{"compound": "4H-silicon carbide", "system": "As-on-Si substitution, 4H structure, charge state +1, at the silicon site coordinated by 4 carbon atoms at 1.88 to 1.89 Å", "method": "DFT-r2SCAN", "remark": "such values missed their lab check", "initial-state C 1s BE shift vs. the perfect crystal (avg. of 4 atoms, 1.9 Å from defect center) [eV]": 1.24, "initial-state ΔBE(C 1s) vs. defect-free crystal (single atom at r = 3.1 Å from defect center) [eV]": 0.48}